ZnCdAc4O8 (#65) by HSE -> volume 15.7 Å³/atom
(101) LaTeSe2O surface (#129), film thickness 7.9 Å by r²SCAN-L -> calculated band gap 0.26 eV
(001) rock salt ThC surface, film thickness 5.3 Å by r²SCAN -> mean distance to the nearest neighbour 2.350 Å, distance between the film's outermost nuclei 2.551 Å, shortest distance between two atoms 2.350 Å
Sn2AsTe (P-3m1), neutral Sn vacancy (next to 6 As), 36-atom cell by HSE12 -> density of states within about 0.4 eV of the Fermi level 0.366 states/eV per atom
Mg6S5Se (#146) by r²SCAN -> volume 23.1 Å³/atom
Mg3Cd5S6Se2 (#8) by HSEsol -> calculated widest gap near the Fermi level 2.322 eV, calculated gap between filled and empty levels 2.322 eV
LaYPS (#160) by r²SCAN -> lattice constant a 4.087 Å, lattice constant c 20.18 Å
CaB2F8 (#12) by rev-vdW-DF2 -> electron effective mass 0.79 m_e
LiHfRhPb (#216) by MACE-MPA-0+D3(BJ) (machine-learned potential) -> volume 16.7 Å³/atom
NaAuS2O8 (P21/c), neutral O vacancy (site 2 of 4), 48-atom cell, from the pure elements by HSE (remark: doubtful: it includes the strain energy of another functional's geometry) -> formation energy 1.54 eV
Sc6Sb3AsSe2 (#12), neutral Sc vacancy (V_Sc) (site 2 of 2), calculated in a cell of 36 atoms by r²SCAN -> mean outward shift of the defect site's first shell of neighbours 0.003 Å, largest shift of a host atom 0.093 Å
Na2FeSe2 (Ibam), Cu substituting for Fe, 1 in 6 by GGA-PBEsol (remark: not the ground state) -> net spin moment of the cell 21 μB, largest spin moment on one atom 3.273 μB
(010) WRu6Al5 surface (#65), film thickness 19.0 Å by GGA-PBEsol -> work function 4.72 eV
SrLa2Cu6, (10-10)-cut slab, thickness ≈ 13 Å, indexed as {11-20} in the underlying hexagonal cell, Li substituted for the outermost Cu by HISS (remark: doubtful) -> work function 3.32 eV
Cd3Hg3S4Se2 (#156) by HSE -> calculated gap between filled and empty levels 0.680 eV
RhAsTe (P213), (001) surface, 15.4 Å film by vdW-DF-cx -> electron affinity 4.69 eV